DFT results

P63/mmc La(0001) on P6/mmm Li3N(10-10) was studied in r²SCAN+rVV10, where its shortest film–substrate distance equals 2.49 Å and its interface dipole equals 2.19 eV. ZnP₂(001) with a Ti₂AlC(0001) overlayer was studied in r²SCAN+rVV10, where its shortest film–substrate distance equals 2.44 Å and its interface dipole equals 0.59 eV. InTaO₄(010) with a Nb₃B₄(001) overlayer was studied in r²SCAN+rVV10, where its shortest film–substrate distance equals 2.17 Å and its interface dipole equals 0.83 eV. P63/m Nb3Te4(10-10) on Cmcm InPO4(011) was studied in r²SCAN+rVV10, where its shortest film–substrate distance equals 1.99 Å and its interface dipole equals -2.54 eV.